Computed values

Within LDA, parallel-stacked bilayer InSe in the AbbA BccB configuration (sites lettered from the bottom, anions in capitals, doped by two symmetric gates, carriers at 300 K, atoms held fixed) (remark: not checked against measurements) is found to have a layer-resolved hole fraction (layer 1 from the bottom, n<sub>h</sub> = 3×10¹³ cm⁻²) of 0.50, a layer-resolved hole fraction (layer 2 from the bottom, n<sub>h</sub> = 3×10¹³ cm⁻²) of 0.50, a layer-resolved hole fraction (layer 1 from the bottom, n<sub>h</sub> = 1×10¹³ cm⁻²) of 0.50, a layer-resolved hole fraction (layer 2 from the bottom, n<sub>h</sub> = 1×10¹³ cm⁻²) of 0.50, a layer-resolved hole fraction (layer 1 from the bottom, n<sub>h</sub> = 0.3×10¹³ cm⁻²) of 0.50 and a layer-resolved hole fraction (layer 2 from the bottom, n<sub>h</sub> = 0.3×10¹³ cm⁻²) of 0.50.

Within LDA, a 3-layer stack of MoS2 in AbA BcB CaC stacking (sites lettered from the bottom, anions in capitals, doped by two symmetric gates, carriers at 300 K, atoms held fixed) (remark: not checked against measurements) is found to have a layer-resolved hole fraction (layer 1 from the bottom, n<sub>h</sub> = 3×10¹³ cm⁻²) of 0.16, a layer-resolved hole fraction (layer 2 from the bottom, n<sub>h</sub> = 3×10¹³ cm⁻²) of 0.54, a layer-resolved hole fraction (layer 3 from the bottom, n<sub>h</sub> = 3×10¹³ cm⁻²) of 0.30, a layer-resolved hole fraction (layer 1 from the bottom, n<sub>h</sub> = 1×10¹³ cm⁻²) of 0.15, a layer-resolved hole fraction (layer 2 from the bottom, n<sub>h</sub> = 1×10¹³ cm⁻²) of 0.56 and a layer-resolved hole fraction (layer 3 from the bottom, n<sub>h</sub> = 1×10¹³ cm⁻²) of 0.29.